{"formula": "AuAgSn2", "sg": "P21/m", "case": "(010) surface, 6.5 Å film", "xc": "sX-LDA", "remark": "doubtful: it includes the strain energy of another functional's geometry", "surface energy per unit area [J/m^2]": 0.7}
{"formula": "TaRhCoZn", "sg": "I-4m2", "case": "Zn_Rh^{0} defect, 32 atoms per supercell, pure elements as reference", "xc": "r2SCAN", "ΔEf [eV]": 1.9}
{"formula": "AuZn2Ga", "sg": "P4/mmm", "xc": "PET-MAD-S 1.6 (machine-learned potential)", "elastic stiffness constant C11 [GPa]": 73.59, "elastic stiffness constant C12 [GPa]": 77.59, "elastic stiffness constant C13 [GPa]": 76.14, "elastic stiffness constant C33 [GPa]": 209.1, "elastic stiffness constant C44 [GPa]": 39.49}
{"formula": "Mg2Y3Au3In", "sg": "Amm2", "xc": "PET-OMat-S (machine-learned potential)", "bulk modulus K [GPa]": 71}
{"formula": "Sr5Au2Ag", "sg": "Fmmm", "case": "In_Au defect, 1 out of 8", "xc": "MACE-MPA-0 (machine-learned potential)", "substitutional energy [eV]": 1.0}
{"formula": "Sr2VN3", "sg": "C2/c", "case": "(001) slab, 18.3 Å thin film", "xc": "HISS+SOC", "ionization energy [eV]": 4.7}
{"formula": "ZrTiNbN3", "sg": "C2/c", "case": "(010) surface, 14.0 Å film", "xc": "HSE06", "calculated bandgap [eV]": 0.0}
{"formula": "Bi2SSe2", "case": "Va_Se^{0} defect (3-fold site) in a sheet, 35 atoms per supercell, pure elements as reference", "xc": "HSE06", "ΔEf [eV]": 1.7}
{"formula": "HfTi4N4", "sg": "I4/m", "case": "Pb_Ti defect, 1 out of 16", "xc": "r2SCAN", "a [Å]": 6.898, "c [Å]": 4.259, "average nearest-neighbor distance at the 5-coordinate dopant site [Å]": 2.408, "volume change per atom [%]": 2.770}
{"formula": "RbCaSb", "sg": "P4/nmm", "case": "(100) slab, 16.0 Å thin film", "xc": "PBEsol", "surface energy per unit area [J/m^2]": 0.4}
{"formula": "CrB-type YSi", "case": "As_Si defect, 1 out of 16", "xc": "r2SCAN", "density of states N(E) averaged over approximately EF ± 0.4 eV [states/eV per atom]": 0.480}
{"formula": "Sc2IrNi3", "sg": "R-3m", "xc": "LDA", "E_form [eV per atom]": -0.7}
{"formula": "BiSbSe2Te", "sg": "P-1", "case": "Br substituting for Se (next to 2 Bi and 1 Sb), 1 in 12", "xc": "MACE-MPA-0+D3(BJ) (machine-learned potential)", "substitutional energy [eV]": -0.5}
{"formula": "VRuNiGa", "sg": "I-4m2", "xc": "HSE06", "density of states N(E) averaged over approximately EF ± 0.2 eV [states/eV per atom]": 0.179, "mean magnitude of the group velocity on the Fermi surface [10⁵ m/s]": 2.723}
{"formula": "Pd3Te3Se", "sg": "Cm", "xc": "SG4", "remark": "doubtful: it includes the strain energy of another functional's geometry", "E_form [eV per atom]": -0.3}
{"formula": "SnPtS2Se2", "sg": "C2/m", "xc": "mTASK", "threshold energy for strong absorption (10 per micrometer) [eV]": 2.107, "reflectance at 589 nm [%]": 34.66, "index of refraction at 589 nm": 3.803, "Im(ñ) at 589 nm": 0.463, "index of refraction at 193 nm": 2.187, "Im(ñ) at 193 nm": 1.512}
{"formula": "SrLa2", "sg": "P-3m1", "case": "(10-11) slab, 15.5 Å thin film", "xc": "r2SCAN", "surface energy per unit area [J/m^2]": 0.6}
{"formula": "BaAgTeF", "sg": "P4/nmm", "case": "Cd substituting for Ag, 25% Cd", "xc": "HSE06", "calculated occupied-unoccupied gap [eV]": 0.000}
{"formula": "Hf10VSnSb4", "sg": "C2", "case": "P_Sb defect, 1 out of 8", "xc": "HSE06", "density of states N(E) averaged over approximately EF ± 0.4 eV [states/eV per atom]": 0.571}
{"formula": "RhCo2Ni", "sg": "P4mm", "case": "Va_Rh^{0} defect, cell size N_atoms = 32", "xc": "r2SCAN", "density of states N(E) averaged over approximately EF ± 0.4 eV [states/eV per atom]": 0.944, "spin polarization P close to the Fermi level [%]": -60.80, "total spin moment ms of the cell [μ_B]": 42.61, "highest spin moment of any atom [μ_B]": 2.047}
{"formula": "ZrTi2Mo", "sg": "P4/mmm", "case": "W_Ti defect, 1 out of 16", "xc": "r2SCAN", "density of states N(E) averaged over approximately EF ± 0.4 eV [states/eV per atom]": 1.292}
{"formula": "Hf5Rh4Cu", "sg": "P4/mmm", "xc": "PBEsol", "calculated bandgap [eV]": 0.0}
{"formula": "WPd4", "sg": "R-3m", "xc": "r2SCAN", "density of states N(E) averaged over approximately EF ± 0.4 eV [states/eV per atom]": 1.060}
{"formula": "Sc2Zn2Sn", "sg": "P4/mbm", "case": "neutral Sn vacancy, 30-atom cell, from the pure elements", "xc": "HSE06", "remark": "doubtful: it includes the strain energy of another functional's geometry", "ΔEf [eV]": 2.5}
{"formula": "Ag2Sn3Se8", "sg": "C2/m", "xc": "r2SCAN", "a [Å]": 13.06, "unit-cell parameter b [Å]": 7.626, "c [Å]": 6.924}
{"formula": "Cu2ZnSiS3Se", "sg": "Cm", "case": "(010) surface, 11.1 Å film", "xc": "HSE06", "calculated bandgap [eV]": 2.7}
{"formula": "Rh4Ni", "sg": "Immm", "case": "(001) slab, 13.2 Å thin film", "xc": "HSE06", "remark": "doubtful: it includes the strain energy of another functional's geometry", "surface energy per unit area [J/m^2]": 2.7}
{"formula": "Ba3ZrRu2O9", "sg": "P6_3/mmc", "xc": "r2SCAN", "density of states N(E) averaged over approximately EF ± 0.4 eV [states/eV per atom]": 0.459}
{"formula": "CrIn2S4", "sg": "Imma", "xc": "r2SCAN", "E_form [eV per atom]": -0.8}
{"formula": "Ba2Au3Zn4Ge", "sg": "P-4m2", "xc": "HSE06", "density of states N(E) averaged over approximately EF ± 0.4 eV [states/eV per atom]": 0.383}
{"formula": "B4CO4", "sg": "I-4", "case": "(110) surface, 4.0 Å film", "xc": "r2SCAN", "ionization energy [eV]": 7.8}
{"formula": "VMnIrNi", "sg": "Pmmm", "xc": "N12", "remark": "doubtful", "density of states N(E) averaged over approximately EF ± 0.4 eV [states/eV per atom]": 0.960, "spin polarization P close to the Fermi level [%]": -10.37, "highest spin moment of any atom [μ_B]": 2.341}